NbZrCAs (#156)
functional: DFT-PBEsol
remark: doubtful
total energy with respect to the P-3m1 configuration with 10% unlike-atom pairs: 9.625 meV atom⁻¹